DFT results

formula  symmetry  functional  result
NbSn2S6  C2/m  r²SCAN  density of states N(E) averaged over approximately E_F ± 0.4 eV 0.264 states/eV per atom
FeNi2Pt  I-4m2, No. 119  PBEsol  density of states N(E) averaged over approximately E_F ± 0.4 eV 1.059 states/eV per atom; spin polarization around the Fermi energy -34.92 %; modulus of rigidity (Hill average) 98.14 GPa; E_Hill 257.9 GPa; elastic tensor component C11 308.8 GPa; elastic tensor component C12 192.9 GPa